First-principles data

At the TASK level, Ge_Hf point defect close to the interface of amorphous HfO2 on amorphous SiO2 (distance to interface 2 = 0.1 Å, in a-HfO2, O coordination number 7) (remark: one site in one model; a metastable level in HSE06; the same calculation in HSE06 missed its lab check) shows a transition level above valence band of amorphous HfO2 (0/-1) of 3.22 eV.
At the r²SCAN level, an O atom (bonded to 2 In, 1 Ga and 1 Zn; 3.23 Å from the defect) at an O vacancy with one H 4.3 Å away (charge +1; as H on metal; the missing O was bonded to 3 Ga and 1 Zn; the metals nearest to the vacant site are Ga at 2.1 Å, Zn at 2.2 Å, Ga at 2.4 Å, Ga at 2.5 Å and Ga at 3.1 Å) in reduced-density amorphous InGaZnO4 (ρ = 5.53 g cm⁻³) (remark: not checked against measurements; a learned potential made the glass; the structure isn't a minimum in HSE06; without the cell's charged background, about 0.2 eV higher per unit of positive charge; with the core hole its sign may differ) shows an initial-state O 1s binding-energy shift (relative to its element's mean in the defect-free film) of 0.44 eV and an initial-state O 1s binding-energy shift (relative to the same atom without the defect) of 0.26 eV.
According to HSE06 on r2SCAN+rVV10 geometries, polar orthorhombic (Pca21) HfO2 with Si on 6.25% of the cation sites and Ti on 6.25% of the cation sites (stress-free, one quasi-random Hf28Si2Ti2O64 cell, uniform polarization reversal through the tetragonal structure) (remark: not checked against measurements; the polar phase is strongly distorted; the tetragonal structure is distorted) has a switching barrier of 30.0 meV per formula unit.
According to r2SCAN+rVV10, the reaction O-H* + AlCl3 → O-AlCl2* + HCl (first ligand exchange) on chlorinated alpha-Al2O3(0001), terminal Cl at 5.1 per nm² and bridging OH at 5.1 per nm² (1.37 nm² supercell) (remark: not checked against measurements) has an adsorption energy before reaction (negative if bound) of -0.75 eV, a reaction energy (from the separated reactants to the separated products) of -0.18 eV, a reaction energy (from the separated reactants to the adsorbed products, before desorption) of -0.32 eV and a desorption energy of the gaseous product of 0.14 eV.
According to HSE06 on r2SCAN geometries, a Zn atom (bonded to 4 O; 3.48 Å from the defect) at interstitial H (charge +1; as a hydroxyl; nearest metals Zn at 2.5 Å, Zn at 2.5 Å, Ga at 2.7 Å, Zn at 2.9 Å and Zn at 3.3 Å) in amorphous gallium-zinc oxide (1:5 Ga:Zn) (remark: such values missed their lab check; a learned potential made the glass; the sign means little, as η is near 1) has a quadrupole coupling C_Q of ⁶⁷Zn of -22.4 MHz.
At the r2SCAN+rVV10//rev-vdW-DF2 level, CH3CN adsorbed on Si-terminated CoSi2(111) precovered with 2.7 Co per nm² (1.12 nm² cell) (remark: the same calculation in rev-vdW-DF2 missed its lab check on clean surfaces; may include the slab's own magnetism) shows an adsorption energy (negative if bound) of -1.33 eV and a change in adsorption energy from the clean surface (positive if weaker) of 0.18 eV.
At the HISS level, P on In's site near the interface of Al2O3 on In-terminated InP(001) (3.0 Å into the InP from interface 1, the upper cation-terminated (001) face of InP against Al2O3, at a site bonded to 4 P) (remark: one site in one model; includes a wider rearrangement of the stack; not converged with the cell's size; the same calculation in HSE06 missed its lab check) shows an effective correlation energy U (charge +1) of -0.83 eV.
At the r2SCAN+rVV10 level, the reaction O-SiMe2(OMe)* + O3 → O-SiMe(OMe)(OOOMe)* (oxidant's insertion; following O-H* + SiMe2(OMe)2 → O-SiMe2(OMe)* + MeOH; the grafted Si is bonded to one O of the surface) on α-cristobalite SiO2(101) with 4.9 single Si-OH groups per nm² (1.63 nm² surface cell) shows a length of the new Si-O bond in the product of 1.68 Å and a length of the new C-O bond in the product of 1.43 Å.
At the r2SCAN on HSE06 geometries level, a complex of a substitutional Si impurity at the In site and a substitutional Mg impurity at the In site (SiIn–MgIn) in bixbyite In2O3 (charge +1, spin 1/2, on the In site with 6 O at a mean 2.18 Å and the In site with 6 O at a mean 2.19 Å, about C1 symmetry, nucleus: O with 1 Si at 1.68 Å and 1 In at 2.34 Å, 2.62 Å from the atom with the most spin) (remark: a lower, rearranged state exists) shows a quadrupole coupling eQVzz/h of ¹⁷O of -3.89 MHz and a net spin on the atom (in its Voronoi cell) of 0.078 electrons.
According to BEEF-vdW on rev-vdW-DF2 geometries, an ordered monolayer of the phosphonic acid C8H19O3P (R-PO(OH)2 → RPO3H* + ½ H2, R = octyl) on uncoated TiC(100) substrate (packing density 4.29 molecules/nm², 2 per supercell) (remark: not checked against measurements) has a reaction energy per molecule (from the uncoated surface and the gas, negative if favourable) of -1.74 eV and a work function of the uncoated surface of 4.65 eV.
At the TASK on r2SCAN+rVV10 geometries level, 2H-MoSe2 (P63/mmc) substitutionally doped with ruthenium to 6.7×10²⁰ cm⁻³ (4.17% of the molybdenum sites) (bulk vdW solid, neutral dopant array, undoped-host lattice parameters from r2SCAN+rVV10, site point group mm2, SOC off) (remark: not checked against measurements; another form is close in energy, and other methods may prefer it) shows a shift of the valence band edge on doping (aligned at the host's cores) of -0.076 eV, a spectral weight kept by the valence band edge of 87 %, a share of the valence band edge on Ru of 5.3 %, a shift of the conduction band edge on doping (aligned at the host's cores) of -0.020 eV, a spectral weight kept by the conduction band edge of 70 % and a share of the conduction band edge on Ru of 1.9 %.
According to rev-vdW-DF2 on r2SCAN+rVV10 geometries, the reaction Si-O + HCl → Si-Cl + H-O of one molecule with one Si-O bond in glassy La2Si2O7 (at one 1.63 Å bond picked for a low product, with the attacked Si bonded to 4 O, and the leaving O to 1 Si and 3 La at angles of 86°, 89° and 155° to the bond) (remark: the same calculation in r2SCAN+rVV10 missed its lab check on reaction energies; a learned potential made the glass; other bonds change too; the search is unsure in glasses with a metal; the molecule falls apart with no barrier; includes a lasting rearrangement of the glass) has a reaction energy (from the free gas and the empty glass, negative if favourable) of 0.07 eV.